Sn1 Ti1 V2 (space group #140) by PBE => largest local magnetic moment (spin contribution) 0.000 Bohr magnetons